DFT results

K2HgBr3Cl (Cm, monoclinic) by PET-OMat-S+D3(BJ) (machine-learned potential) → compression modulus 18 GPa
Zr3IrRhNiAl3 (P-6, hexagonal) by PBEsol → compression modulus 162 GPa
Sc2SnSeS3 (Cm, monoclinic) by PET-OMat-S (machine-learned potential) → compression modulus 44 GPa
Y2ZrAs3 (I4/mmm) by PET-OMAD-S (machine-learned potential) → compression modulus 93 GPa
V4FeNi (P4/mmm, tetragonal) by PBEsol → compression modulus 214 GPa
MgLaCu (P4/nmm, tetragonal) by PBEsol → compression modulus 47 GPa
ScPt6In (P4/mmm, tetragonal) by PBEsol → compression modulus 228 GPa
La4Y2O9 (P-3m1, trigonal) by PBEsol → compression modulus 131 GPa